First-principles data

Q: What does HSE06 on r2SCAN geometries give for an In atom (bonded to 6 O; 3.82 Å from the defect) at an O vacancy (charge 0; the missing O was bonded to 2 In and 1 Zn; nearest metals In at 1.5 Å, In at 1.9 Å, Zn at 2.1 Å, Zn at 3.6 Å and In at 3.6 Å) in amorphous ternary oxide containing indium and zinc in a mole ratio of 2 to 1 (remark: such values missed their lab check, which had only other elements; a learned potential made the glass; includes a lasting rearrangement of the glass)?
A: The quadrupole coupling C_Q of ¹¹⁵In is -280 MHz.

Task: estimate the LAK on r2SCAN geometries result for an In atom (bonded to 5 O; to 4 O without the defect; 2.59 Å from the defect) at interstitial H (charge +1; as a hydroxyl; nearest metals Ga at 2.5 Å, In at 2.6 Å, In at 2.6 Å, In at 2.8 Å and Zn at 3.2 Å) in a-InGaZnO (In:Ga:Zn = 2:3:1) (remark: such values missed their lab check, which had only other elements; a learned potential made the glass; includes a lasting rearrangement of the glass).
Answer: quadrupole coupling C_Q of ¹¹⁵In -337 MHz

Task: estimate the DFT (r2SCAN) result for an In atom (bonded to 6 O; 3.68 Å from the defect) at an O vacancy with one H 2.8 Å away (charge -1; as H on metal; the missing O was bonded to 4 In; the metals nearest to the vacant site are In at 1.8 Å, In at 2.1 Å, In at 2.1 Å, In at 2.6 Å and In at 3.7 Å) in amorphous In2O3 (remark: such values missed their lab check, which had only other elements; a learned potential made the glass; it may ionize in a larger cell; metals trap two of the electrons, and in HSE06 such forms are almost never as stable as charge +1).
Answer: quadrupole coupling C_Q of ¹¹⁵In 291 MHz and field-gradient asymmetry η 0.33

Q: What does LAK on r2SCAN geometries give for an In atom (bonded to 5 O at 2.08 to 2.19 Å) in amorphous In-Ga oxide (In:Ga = 1:2) (defect-free, quenched sample 3) (remark: such values missed their lab check, which had only other elements; a learned potential made the glass)?
A: The quadrupole coupling C_Q of ¹¹⁵In is 204 MHz.

Task: estimate the LAK on r2SCAN geometries result for an In atom (bonded to 6 O; 3.48 Å from the defect) at an O vacancy holding one H (charge +1; as H on metal; the missing O was bonded to 2 Ga and 1 Zn; nearest metals Ga at 1.8 Å, Zn at 1.9 Å, Ga at 2.8 Å, Ga at 3.2 Å and In at 3.5 Å) in a-InGaZnO (In:Ga:Zn = 10:1:1) (remark: such values missed their lab check, which had only other elements; a learned potential made the glass).
Answer: quadrupole coupling C_Q of ¹¹⁵In -276 MHz

Task: estimate the DFT (r2SCAN) result for an In atom (bonded to 6 O; 3.51 Å from the defect) at an O vacancy holding one H (charge +1; as H on metal; the missing O was bonded to 4 In; nearest metals In at 2.0 Å, In at 2.2 Å, In at 2.3 Å, In at 2.6 Å and In at 3.6 Å) in amorphous ternary oxide containing indium and gallium in a mole ratio of 2 to 1 (remark: such values missed their lab check, which had only other elements; a learned potential made the glass).
Answer: quadrupole coupling C_Q of ¹¹⁵In -125 MHz and field-gradient asymmetry η 0.31

Task: estimate the LAK on r2SCAN geometries result for an In atom (bonded to 4 O and 1 H; to 5 O without the defect; 2.20 Å from the defect) at an O vacancy holding one H (charge -1; as H on metal; the missing O was bonded to 2 In and 2 Zn; nearest metals Zn at 1.7 Å, In at 2.2 Å, Zn at 2.3 Å, In at 2.6 Å and Zn at 3.7 Å) in a-InGaZnO (In:Ga:Zn = 3:1:1) (remark: such values missed their lab check, which had only other elements; a learned potential made the glass; it may ionize in a larger cell; metals trap two of the electrons, and in HSE06 such forms are almost never as stable as charge +1).
Answer: quadrupole coupling C_Q of ¹¹⁵In 273 MHz

Q: What does HSE06 on r2SCAN geometries give for an In atom (bonded to 6 O; 4.00 Å from the defect) at an O vacancy with one H 3.2 Å away (charge -1; as H on metal; the missing O was bonded to 4 Zn; the metals nearest to the vacant site are Zn at 1.5 Å, Zn at 1.6 Å, Zn at 2.0 Å, Zn at 2.7 Å and Zn at 3.2 Å) in amorphous ternary oxide containing indium and zinc in a mole ratio of 1 to 3 (remark: such values missed their lab check, which had only other elements; a learned potential made the glass; it may ionize in a larger cell; metals trap two of the electrons, and in HSE06 such forms are almost never as stable as charge +1)?
A: The quadrupole coupling C_Q of ¹¹⁵In is -163 MHz.

Q: What does LAK on r2SCAN geometries give for an In atom (bonded to 5 O; 3.64 Å from the defect) at interstitial H (charge -1; as a hydroxyl; nearest metals Zn at 2.4 Å, In at 2.6 Å, In at 2.6 Å, In at 2.7 Å and In at 2.9 Å) in amorphous ternary oxide containing indium and zinc in a mole ratio of 5 to 1 (remark: such values missed their lab check, which had only other elements; a learned potential made the glass; metals trap two of the electrons, and in HSE06 such forms are almost never as stable as charge +1; includes a lasting rearrangement of the glass)?
A: The quadrupole coupling C_Q of ¹¹⁵In is 123 MHz.

Task: estimate the LAK on r2SCAN geometries result for an In atom (bonded to 5 O at 2.02 to 2.26 Å) in a-InGaZnO (In:Ga:Zn = 5:1:6) (melt-quench model no. 7, without defects) (remark: such values missed their lab check, which had only other elements; a learned potential made the glass).
Answer: quadrupole coupling C_Q of ¹¹⁵In 179 MHz

Q: What does LAK on r2SCAN geometries give for an In atom (bonded to 4 O; 3.82 Å from the defect) at an O vacancy (charge 0; the missing O was bonded to 1 In, 1 Ga and 1 Zn; nearest metals Ga at 1.7 Å, Zn at 1.8 Å, Zn at 2.6 Å, In at 2.9 Å and Ga at 3.7 Å) in amorphous In-Ga-Zn oxide (In:Ga:Zn = 2:1:2) (remark: such values missed their lab check, which had only other elements; a learned potential made the glass)?
A: The quadrupole coupling C_Q of ¹¹⁵In is 207 MHz.

Q: What does HSE06 on r2SCAN geometries give for an In atom (bonded to 4 O; to 5 O without the defect; 2.44 Å from the defect) at an O vacancy (charge 0; the missing O was bonded to 3 In and 1 Ga; nearest metals In at 1.6 Å, In at 2.0 Å, Ga at 2.4 Å, In at 2.4 Å and In at 3.7 Å) in amorphous ternary oxide containing indium and gallium in a mole ratio of 1 to 1 (remark: such values missed their lab check, which had only other elements; a learned potential made the glass)?
A: The quadrupole coupling C_Q of ¹¹⁵In is 194 MHz.

Q: What does DFT (r2SCAN) give for an In atom (with a share of the trapped electrons; neighbours O at 2.13, 2.19, 2.21 and 2.24 Å; nearest metal In at 2.87 Å; 4.19 Å from the defect) at interstitial H (charge -1; as a hydroxyl; nearest metals In at 2.5 Å, In at 2.5 Å, Zn at 2.5 Å, In at 2.8 Å and In at 3.0 Å) in a-InGaZnO (In:Ga:Zn = 4:1:1) (remark: such values missed their lab check, which had only other elements; a learned potential made the glass; metals trap two of the electrons, and in HSE06 such forms are almost never as stable as charge +1; includes a lasting rearrangement of the glass; the sign means little, as η is near 1)?
A: The quadrupole coupling C_Q of ¹¹⁵In is -135 MHz and the field-gradient asymmetry η is 0.81.

Q: What does DFT (r2SCAN) give for an In atom (bonded to 6 O; 3.47 Å from the defect) at an O vacancy holding one H (charge -1; as H on metal; the missing O was bonded to 1 In and 3 Zn; nearest metals Zn at 1.7 Å, Zn at 1.9 Å, In at 2.1 Å, Zn at 2.6 Å and Zn at 2.9 Å) in amorphous ternary oxide containing indium and zinc in a mole ratio of 1 to 5 (remark: such values missed their lab check, which had only other elements; a learned potential made the glass; it may ionize in a larger cell; metals trap two of the electrons, and in HSE06 such forms are almost never as stable as charge +1)?
A: The quadrupole coupling C_Q of ¹¹⁵In is 210 MHz and the field-gradient asymmetry η is 0.69.

Task: estimate the DFT (r2SCAN) result for an In atom (bonded to 6 O; 3.92 Å from the defect) at interstitial H (charge -1; as H on metal; nearest metals Zn at 1.8 Å, In at 1.8 Å, In at 2.7 Å, Zn at 3.3 Å and Zn at 3.3 Å) in a-InGaZnO (In:Ga:Zn = 3:2:1) (remark: such values missed their lab check, which had only other elements; a learned potential made the glass; usually not the lowest form at this charge).
Answer: quadrupole coupling C_Q of ¹¹⁵In -317 MHz and field-gradient asymmetry η 0.73

Task: estimate the r2SCAN with semicore states result for an In atom (bonded to 6 O at 2.06 to 2.63 Å) in a-InGaZnO (In:Ga:Zn = 2:1:3) (melt-quench model no. 3, without defects) (remark: such values missed their lab check, which had only other elements; a learned potential made the glass; the sign means little, as η is near 1).
Answer: quadrupole coupling C_Q of ¹¹⁵In 349 MHz

Q: What does LAK on r2SCAN geometries give for an In atom (bonded to 6 O at 2.10 to 2.35 Å) in amorphous ternary oxide containing indium and zinc in a mole ratio of 1 to 1 (melt-quench model no. 5, without defects) (remark: such values missed their lab check, which had only other elements; a learned potential made the glass)?
A: The quadrupole coupling C_Q of ¹¹⁵In is 152 MHz.

Q: What does HSE06 on r2SCAN geometries give for an In atom (bonded to 6 O; to 5 O without the defect; 3.77 Å from the defect) at interstitial H (charge -1; as H on metal; nearest metals Ga at 1.8 Å, In at 1.9 Å, Ga at 2.8 Å, Ga at 3.0 Å and Zn at 3.2 Å) in a-InGaZnO (In:Ga:Zn = 1:4:1) (remark: such values missed their lab check, which had only other elements; a learned potential made the glass; usually not the lowest form at this charge)?
A: The quadrupole coupling C_Q of ¹¹⁵In is 446 MHz.

Q: What does DFT (r2SCAN) give for an In atom (with a share of the trapped electrons; neighbours O at 2.19, 2.26, 2.28, 2.33 and 2.39 Å; nearest metal Zn at 2.76 Å; 1.8 Å from the defect) at an O vacancy (charge 0; the missing O was bonded to 1 In and 2 Zn; nearest metals Zn at 1.8 Å, In at 1.8 Å, Zn at 1.8 Å, In at 3.4 Å and In at 3.4 Å) in a-InGaZnO (In:Ga:Zn = 1:3:2) (remark: such values missed their lab check, which had only other elements; a learned potential made the glass; the sign means little, as η is near 1)?
A: The quadrupole coupling C_Q of ¹¹⁵In is -203 MHz and the field-gradient asymmetry η is 0.98.

Task: estimate the LAK on r2SCAN geometries result for an In atom (bonded to 6 O; 2.13 Å from the defect) at an O vacancy (charge +2; the missing O was bonded to 1 In, 1 Ga and 1 Zn; nearest metals In at 2.1 Å, Ga at 2.4 Å, Zn at 2.7 Å, Ga at 3.6 Å and Ga at 3.7 Å) in InGaZnO4 (amorphous, quench rate = 3 K/ps) (remark: such values missed their lab check, which had only other elements; a learned potential made the glass; includes a lasting rearrangement of the glass).
Answer: quadrupole coupling C_Q of ¹¹⁵In 137 MHz

Q: What does LAK on r2SCAN geometries give for an In atom (bonded to 5 O; to 4 O without the defect; 2.99 Å from the defect) at an O vacancy with one H 3.9 Å away (charge -1; as H on metal; the missing O was bonded to 1 In and 3 Zn; the metals nearest to the vacant site are In at 1.7 Å, Zn at 1.8 Å, In at 2.4 Å, In at 2.5 Å and Zn at 3.2 Å) in amorphous ternary oxide containing indium and zinc in a mole ratio of 1 to 2 (remark: such values missed their lab check, which had only other elements; a learned potential made the glass; it may ionize in a larger cell; metals trap two of the electrons, and in HSE06 such forms are almost never as stable as charge +1; includes a lasting rearrangement of the glass; the sign means little, as η is near 1)?
A: The quadrupole coupling C_Q of ¹¹⁵In is -258 MHz.